CdGeTe₂ [P3m1] was studied in MPB, on r2SCAN+rVV10 with the gap of HSE06, where its minimum center-to-center spacing of two waveguides at a wavelength of 1550 nm equals 837 nm.